Formula, Case, Method, Remark, Result
a-InGaZnO (In:Ga:Zn = 3:1:2), "Ga atom (bonded to 4 O; to 5 O without the defect; 2.15 Å from the defect) at an O vacancy (charge +2; the missing O was bonded to 1 In, 2 Ga and 1 Zn; nearest metals Zn at 2.0 Å, In at 2.1 Å, Ga at 2.2 Å, Ga at 2.3 Å and In at 3.7 Å)", HSE06 on r²SCAN geometries, such values missed their lab check; a learned potential made the glass; includes a lasting rearrangement of the glass, ⁷¹Ga quadrupole coupling C_Q (eQV_zz/h) -13.3 MHz
low-density non-crystalline InGaZnO4 (mass density 5.53 g/cm³), "Ga atom (bonded to 5 O; to 4 O without the defect; 3.00 Å from the defect) at interstitial H (charge -1; as a hydroxyl; nearest metals Ga at 2.3 Å, Zn at 2.6 Å, In at 2.8 Å, In at 2.8 Å and Zn at 2.9 Å)", r²SCAN, "such values missed their lab check; a learned potential made the glass; it may ionize in a larger cell; metals trap two of the electrons, and in HSE06 such forms are almost never as stable as charge +1; includes a lasting rearrangement of the glass", ⁷¹Ga quadrupole coupling C_Q (eQV_zz/h) -17.6 MHz; electric field gradient asymmetry parameter 0.48
a-InGaZnO (In:Ga:Zn = 4:1:1), "Ga atom (with a share of the trapped electrons; neighbours O at 1.94, 1.95, 1.97 and 2.19 Å; nearest metal In at 2.81 Å; 1.69 Å from the defect) at an O vacancy holding one H (charge -1; as H on metal; the missing O was bonded to 3 In and 1 Zn; nearest metals Ga at 1.7 Å, In at 1.7 Å, In at 2.5 Å, In at 2.9 Å and Zn at 3.2 Å)", HSE06 on r²SCAN geometries, "such values missed their lab check; a learned potential made the glass; metals trap two of the electrons, and in HSE06 such forms are almost never as stable as charge +1; the sign means little, as η is near 1", ⁷¹Ga quadrupole coupling C_Q (eQV_zz/h) 9.0 MHz; electric field gradient asymmetry parameter 0.83
a-InGaZnO (In:Ga:Zn = 2:2:1), "Ga atom (bonded to 6 O; 3.34 Å from the defect) at interstitial H (charge -1; as a hydroxyl; nearest metals Zn at 2.4 Å, In at 2.7 Å, In at 2.8 Å, Ga at 2.9 Å and In at 3.1 Å)", r²SCAN, "such values missed their lab check; a learned potential made the glass; metals trap two of the electrons, and in HSE06 such forms are almost never as stable as charge +1", ⁷¹Ga quadrupole coupling C_Q (eQV_zz/h) 6.6 MHz; electric field gradient asymmetry parameter 0.64
amorphous Ga-Zn oxide (Ga:Zn = 5:1), "Ga atom (bonded to 4 O at 1.84 to 1.88 Å), defect-free, quenched sample 2", r²SCAN with semicore states, "such values missed their lab check; a learned potential made the glass; the sign means little, as η is near 1", ⁷¹Ga quadrupole coupling C_Q (eQV_zz/h) 15.5 MHz
amorphous Ga2O3, "Ga atom (bonded to 4 O; 3.03 Å from the defect) at an O vacancy holding one H (charge +1; as H on metal; the missing O was bonded to 3 Ga; nearest metals Ga at 1.8 Å, Ga at 2.0 Å, Ga at 2.3 Å, Ga at 3.1 Å and Ga at 3.2 Å)", LAK on r²SCAN geometries, such values missed their lab check; a learned potential made the glass, ⁷¹Ga quadrupole coupling C_Q (eQV_zz/h) 12.6 MHz
amorphous indium gallium oxide with an atomic In:Ga ratio of 1:2, "Ga atom (bonded to 5 O; 3.62 Å from the defect) at interstitial H (charge +1; as a hydroxyl; nearest metals Ga at 2.5 Å, Ga at 2.5 Å, Ga at 2.7 Å, Ga at 3.3 Å and Ga at 3.5 Å)", r²SCAN, such values missed their lab check; a learned potential made the glass, ⁷¹Ga quadrupole coupling C_Q (eQV_zz/h) -16.1 MHz; electric field gradient asymmetry parameter 0.63
a-InGaZnO (In:Ga:Zn = 1:1:4), "Ga atom (bonded to 4 O; 3.04 Å from the defect) at interstitial H (charge -1; as a hydroxyl; nearest metals Zn at 2.5 Å, In at 2.5 Å, Zn at 2.6 Å, Zn at 2.6 Å and In at 2.7 Å)", LAK on r²SCAN geometries, "such values missed their lab check; a learned potential made the glass; it may ionize in a larger cell; metals trap two of the electrons, and in HSE06 such forms are almost never as stable as charge +1; includes a lasting rearrangement of the glass", ⁷¹Ga quadrupole coupling C_Q (eQV_zz/h) 13.6 MHz
a-InGaZnO (In:Ga:Zn = 1:4:1), "Ga atom (bonded to 4 O at 1.80 to 1.94 Å), defect-free, quenched sample 2", r²SCAN, "such values missed their lab check; a learned potential made the glass; the sign means little, as η is near 1", ⁷¹Ga quadrupole coupling C_Q (eQV_zz/h) 22.8 MHz; electric field gradient asymmetry parameter 0.92
a-InGaZnO (In:Ga:Zn = 1:2:1), "Ga atom (bonded to 5 O; 3.75 Å from the defect) at an O vacancy (charge 0; the missing O was bonded to 1 In and 2 Ga; nearest metals In at 1.6 Å, Ga at 1.7 Å, Ga at 2.1 Å, Ga at 3.5 Å and Ga at 3.7 Å)", HSE06 on r²SCAN geometries, such values missed their lab check; a learned potential made the glass, ⁷¹Ga quadrupole coupling C_Q (eQV_zz/h) 15.4 MHz
amorphous indium gallium oxide with an atomic In:Ga ratio of 3:1, "Ga atom (neighbours O at 1.85, 1.85 and 1.89 Å; H at 1.65 Å; nearest metal In at 3.33 Å; 1.65 Å from the defect) at an O vacancy holding one H (charge -1; as H on metal; the missing O was bonded to 2 In and 1 Ga; nearest metals In at 2.0 Å, In at 2.0 Å, In at 3.4 Å, In at 3.4 Å and In at 3.5 Å)", LAK on r²SCAN geometries, "such values missed their lab check; a learned potential made the glass; metals trap two of the electrons, and in HSE06 such forms are almost never as stable as charge +1", ⁷¹Ga quadrupole coupling C_Q (eQV_zz/h) 22.9 MHz; electric field gradient asymmetry parameter 0.58
a-InGaZnO (In:Ga:Zn = 1:3:2), "Ga atom (bonded to 4 O; 3.89 Å from the defect) at interstitial H (charge -1; as a hydroxyl; nearest metals Zn at 2.5 Å, In at 2.7 Å, Ga at 2.8 Å, In at 2.8 Å and In at 3.0 Å)", LAK on r²SCAN geometries, "such values missed their lab check; a learned potential made the glass; metals trap two of the electrons, and in HSE06 such forms are almost never as stable as charge +1; includes a lasting rearrangement of the glass", ⁷¹Ga quadrupole coupling C_Q (eQV_zz/h) -14.1 MHz